Calculated properties

Calculations on the band of the Hf-Cl stretch of Cl bonded to Hf (one mode per cell) at the reacting site before the step HfCl3* → HfCl2* + Cl* (earlier: HfCl4 dissociates at its bond to Cl) on clean (-111) facet of m-HfO2 (simulation cell of 1.3 nm²) with DFT-PBEsol yield an average length of the bonds undergoing the stretching vibration of 2.308 Å.